Calculated properties

At the rVV10 level, C$_{4}$H$_{9}$NO$_{2}$Se in P$\bar{1}$ (+1% uniaxial strain along [010], other dimensions held) (remark: doubtful) shows an effective mass of electrons of 2.26 mₑ. At the r2SCAN+rVV10 level, C$_{2}$N$_{2}$Te$_{3}$ in Pnma (at 2 GPa) shows an effective mass of electrons of 0.56 mₑ. According to PET-OMat-S (machine-learned potential), Ga6TeSSe in Cm has a ΔH$_{f}$ of -0.2 eV atom⁻¹. At the r2SCAN+SOC level, IrCu$_{5}$ in R32 (-2.25% biaxial strain in the (10-10) plane) shows a D(E) averaged from about 0.2 eV below to about 0.2 eV above E$_{F}$ of 0.467 states/eV per atom, a strain energy E$_{s}$ of 9.468 meV per atom and an average in-plane stress (tensile positive) of -5.271 GPa. According to PBEsol, Ag$_{4}$Bi in C2/m (on the lattice of Ag4Sn) has an elastic Debye temperature θ$_{D}$ of 200.2 K. At the r2SCAN level, titania(B) (+0.5% uniaxial strain along [100]) shows a strain energy E$_{s}$ of 0.158 meV per atom and a σ (uniaxial, tension positive) of 1.061 GPa. At the PBEsol level, CsGeH in P2$_{1}$/m (remark: doubtful) shows a total (electronic + ionic) dielectric constant of 11. According to r2SCAN, indium monosulfide in Fm$\bar{3}$m (at 1.5 GPa) has a D(E) averaged from about 0.2 eV below to about 0.2 eV above E$_{F}$ of 0.459 states/eV per atom and a Fermi velocity averaged over the Fermi surface of 8.099 10⁵ m/s. At the PBEsol level, WTiO$_{4}$ in I4$_{1}$md shows a D(E) averaged from about 0.4 eV below to about 0.4 eV above E$_{F}$ of 0.511 states/eV per atom. According to HSE12s, Mg$_{2}$Sc$_{6}$O in Fm$\bar{3}$m (-3% biaxial strain in the (110) plane) has a volume of 20 Å3/atom. According to r2SCAN, CeReIn$_{5}$ in P4/mmm has a volume of 24 Å3/atom. According to HSE06+D3, C$_{2}$H$_{7}$N$_{3}$O$_{2}$ in P$\bar{1}$ has an effective mass of electrons of 3.16 mₑ. According to G0W0+BSE, Ge$_{2}$H$_{6}$O$_{2}$S in Cmcm (-2.25% uniaxial strain along [010], other dimensions held) has a binding energy of the lowest zero-momentum exciton of 1.123 eV, an energy of the first bright exciton of 4.587 eV and a RI at 589 nm (incl. excitons) of 1.790. At the PBEsol level, ZnSnAsP in I2$_{1}$2$_{1}$2$_{1}$ (+2.4% uniaxial strain along [100]) shows a strain energy E$_{s}$ of 2.648 meV per atom and a σ (uniaxial, tension positive) of 1.585 GPa. At the B3PW91 level, SrCu$_{2}$SiTe$_{4}$ in I222 shows a volume of 30 Å3/atom. According to EAM (force field), gamma′-Ni3Al in Pm-3m (+2% biaxial strain in the (001) plane) has a strain energy E$_{s}$ of 2.262 meV per atom and an average in-plane stress (tensile positive) of 0.913 GPa. At the PBEsol level, Na$_{2}$AuCoO$_{4}$ in Pm (+2% biaxial strain in the (100) plane) (remark: doubtful) shows a hole eff. mass (directional harmonic avg.) of 4.504 mₑ. According to LDA, NaCN in Cc (at 0.5 GPa) has an effective mass of electrons of 0.85 mₑ. At the HSE06 level, AuCuO2 in R-3m (on the lattice of YCuO2) shows a computed VBM–CBM gap of 0.0 eV. According to mBEEF, Fe$_{7}$Mo$_{6}$ in R$\bar{3}$m has a D(E) averaged from about 0.4 eV below to about 0.4 eV above E$_{F}$ of 0.915 states/eV per atom, a spin polarization ratio near the Fermi energy of -8.81 % and a max. atomic spin moment m$_{s}$ of 2.209 Bohr magnetons. According to PBEsol, PtInSi in P4/nmm (+1.5% uniaxial strain along [110]) has a volume of 19 Å3/atom. At the HSE06 level, VMn$_{3}$Se$_{6}$ in R$\bar{3}$ shows a computed VBM–CBM gap of 0.0 eV. According to MS1, Zr$_{3}$Pd$_{4}$In$_{2}$ in P$\bar{3}$m1 (at 9 GPa) has a D(E) averaged from about 0.2 eV below to about 0.2 eV above E$_{F}$ of 0.487 states/eV per atom. At the PET-OMat-S (machine-learned potential) level, Hf$_{3}$ScP$_{2}$ in P$\bar{4}$m2 shows a bulk modulus of 134 GPa.